Within r2SCAN meta-GGA, an O atom (bonded to 3 Ga; 2.95 Å from the defect) at an O vacancy holding one H (charge +1; as H on metal; the missing O was bonded to 3 Ga; nearest metals Ga at 1.8 Å, Ga at 1.8 Å, Ga at 3.3 Å, Ga at 3.4 Å and Ga at 3.4 Å) in In-Ga-Zn oxide (amorphous, 1:3:2 metal atomic ratio) (remark: such values missed their lab check; a learned potential made the glass) is found to have a ¹⁷O C_Q of 5.41 MHz and a quadrupolar asymmetry parameter ηQ of 0.33.
H interstitial defect in amorphous In2O3 (mean over samples, Fermi level at the conduction band minimum, against ½H2) was studied in DD-PBE0 (remark: a learned potential made the glass; the activation energy is too high, to judge by measurements), where its ΔEf(min) + ΔEm(long-range) for charge state +1 equals -0.09 eV.
Within r2SCAN on HSE06 geometries, Ir at the Si position in β-Si3N4 (charge -1, spin 1, about Cs symmetry, nucleus: Si with 4 N at 1.66 to 1.73 Å, 3.17 Å from the atom with the most spin) (remark: the ground state is unsure; the isotropic part lacks core polarization) is found to have a Si-29 contact hyperfine constant of -2.65 MHz and a b(²⁹Si) (A∥ = a + 2b) of 0.69 MHz.
The band of the Si-O stretch of OH bonded to Hf and Si (one mode per cell) at the reacting site after the step Hf-O-H* + Hf(NMe2)4 → Hf-O-Hf(NMe2)3* + HNMe2 (earlier: HfCl4 binds at O-H and loses Cl as HCl, then H2O replaces the grafted group's Cl with OH, releasing HCl (three times)) on alpha-cristobalite SiO2 (101) surface carrying 4.9 × 10¹⁴ single silanols/cm² (simulation cell of 1.6 nm²) was studied in rev-vdW-DF2 (remark: such values missed their lab check in r2SCAN+rVV10; the product may have lower forms), where its harmonic frequency equals 828 cm-1.
Within rev-vdW-DF2, Al(C2H5)Cl on Al-terminated D0₂₃-ZrAl3(110) is found to have a closest Al(ads)–Zr(surf) contact of 2.80 Å, a nearest-neighbour distance from adsorbate Al to surface Al of 2.86 Å, a closest Cl(ads)–Al(surf) contact of 2.38 Å, an aluminum–carbon bond length in the adsorbate of 1.98 Å, a longest C-H bond length in the adsorbate of 1.11 Å and a C–C bond distance in the adsorbate of 1.54 Å.
planar-constrained hexagonal h-BeO with 4.17% of the cations replaced by Zn (stress-free, Be46Zn2O48 SQS supercell, one configuration) was studied in HSE06 on r2SCAN+rVV10 geometries (remark: this method missed its lab check), where its calculated energy band gap (counting any defect levels) equals 7.4 eV.
CHC adsorbed on Rh(111) precovered with 4.0 C per nm² (1.01 nm² cell) was studied in optB88-vdW//rev-vdW-DF2 (remark: the same calculation in rev-vdW-DF2 missed its lab check on clean surfaces), where its ΔE_form (ref. CH4(g) and H2(g)) equals 3.05 eV and its change in E_ads with respect to the pristine surface (positive = less strongly bound) equals 0.48 eV.
Within r2SCAN+rVV10, initially bare Si(111), with adatoms and rest atoms (2×2), after adsorbing 5.9 HBr per nm² (1.53 nm² cell) (remark: a rebuilt layer, which a real surface needn't reach) is found to have an avg. Bader partial charge, added Br on 1 Si of -0.69 e and a ⟨d(Br–Si)⟩ for added Br bonded to 1 Si of 2.235 Å.
Within DFT-LDA, gadolinium-doped HfO2 in the polar Pca2_1 phase, Gd on 6.25% of cation sites with compensating V_O on 1.56% of O sites ((001) thin film, in-plane biaxial strain 0%, one Hf30Gd2O63 quasirandom supercell, homogeneous ferroelectric switching with the path passing through the tetragonal polymorph) (remark: the same calculation in r2SCAN+rVV10 missed its lab check; real films switch at far lower fields) is found to have an Ec (intrinsic, max. path slope, forward) of 14.0 MV/cm and an intrinsic coercive field from max. dE/dP along the path, backward switching of 12.3 MV/cm.
Ga on Hf's site next to Ta on Hf's site in HfZrO4 (Pc) (an ordered alloy, in its lowest form at each charge) was studied in r2SCAN meta-GGA (remark: the supercell may bias an open shell's anisotropy; not checked against measurements), where its lowest eigenvalue of the elastic dipole tensor in charge state -1, with the Fermi level at the VBM (positive for lattice expansion) equals -4.8 eV, its elastic dipole tensor, middle principal component, q = -1, EF at VBM, positive if the defect expands the lattice equals -4.0 eV and its highest principal component of the elastic dipole tensor, P_max (charge state -1, Fermi level at the valence band maximum, positive for expansion of the host) equals 2.7 eV.
Within harmonic transition-state theory on rev-vdW-DF2, RuOF4* → RuOF3* + F* on Ru(0001) precovered with 9.8 O/nm² (A = 1.02 nm²) (remark: this method missed its lab check on clean surfaces' barriers; the layer rearranges into a higher form than its reference, and a lower one may exist; the barrier may be too high, as the path starts above the reactants' lowest state; the path may rise further; only an estimate, as no saddle converged; may be too fast, as any rise to the separated fragments isn't counted) is found to have a lg(k_fwd/s⁻¹) at 200 °C of 5.7, a lg(k_fwd/s⁻¹) at 300 °C of 7.0 and a lg(k_fwd/s⁻¹) at 400 °C of 7.8.
Ca on Ga's site next to Zn on Ga's site in beta-Ga2O3 (C2/m) (in its lowest form at each charge) was studied in HSE06 hybrid DFT (remark: the pair may not be bound; the supercell may bias an open shell's anisotropy; its two charges lie on unlike sites or axes; not checked against measurements), where its (-1/-2) charge transition level above the VBM at -1.5% hydrostatic volume change equals 1.561 eV, its (-1/-2) charge transition level above the VBM at +1.5% hydrostatic volume change equals 1.540 eV, its (-1/-2) charge transition level above the VBM at -2% biaxial strain in the (001) plane equals 1.524 eV, its (-1/-2) charge transition level above the VBM at +2% biaxial strain in the (001) plane equals 1.549 eV, its ε(-1/-2) − E_VBM under [100] uniaxial stress at -1% strain equals 1.538 eV and its ε(-1/-2) − E_VBM under [100] uniaxial stress at +1% strain equals 1.567 eV.
Ca at the Al position in sapphire (Al2O3) (charge 0, spin 1/2, about C1 symmetry, nucleus: Ca with 6 O at 2.08 to 2.31 Å, part of the defect, 2.15 Å from the atom with the most spin) was studied in HSE06 hybrid DFT (remark: the isotropic part lacks core polarization), where its ⁴³Ca Fermi contact coupling equals -11.6 MHz and its anisotropic ⁴³Ca hyperfine constant b (A∥ = a + 2b) equals -3.82 MHz.
Within PBEsol on rescaled r2SCAN geometries, a substrate-free layer, 3.11 nm thick, parallel to the (111) plane of cubic Ir (Fm-3m, No. 225) (thickness: 14 atomic layers, top-side adsorbate: ordered N at 7.8 atoms/nm², temperature: 300 K, transport direction: [10-1]) (remark: not checked against measurements) is found to have a G_ball/W of 58.9 G₀/nm, a Sharvin conductance per unit cross section GSh/A of 1.47 ×10¹⁵ S/m², a ballistic conductance per unit area relative to bulk of 0.721, a (σ/τ)/(σ/τ)_bulk at equal constant τ of 0.526 and a ballistic conductance normalized to the clean-film value in the same crystallographic direction of 0.839.
Within HISS, interstitial C near the interface of Al2O3 on 4H-SiC(0001) (0.7 Å into the amorphous Al2O3 from interface 1, the Si face, (0001), of 4H-SiC against Al2O3, bonded to 1 C + 3 Si at charge +2, bonded to 4 Si at charge -2) (remark: one site in one model; a metastable level in HSE06; includes a wider rearrangement of the stack; the defect moves or rebonds away from this site; its depth differs with its charge; the same calculation in HSE06 missed its lab check) is found to have a Fermi level above the 4H-SiC VBM at which charge states +1 and 0 have equal formation energy of 1.34 eV.
An In atom (bonded to 5 O; to 6 O without the defect; 2.59 Å from the defect) at an O vacancy (charge 0; the missing O was bonded to 2 In and 1 Ga; nearest metals Ga at 1.6 Å, In at 2.0 Å, In at 2.6 Å, In at 3.1 Å and In at 3.4 Å) in amorphous indium gallium oxide with an atomic In:Ga ratio of 2:1 was studied in HSE06 on r2SCAN geometries (remark: such values missed their lab check, which had only other elements; a learned potential made the glass; the sign means little, as η is near 1), where its ¹¹⁵In NQCC (C_Q) equals -185 MHz.